Computed values

Task: estimate the revPBE result for a Zn-for-Li substitution in cubic perovskite barium lithium fluoride (on 1 of 8 sublattice sites) (remark: doubtful: it includes the strain energy of another functional's geometry).
Answer: substitution energy 5.84 eV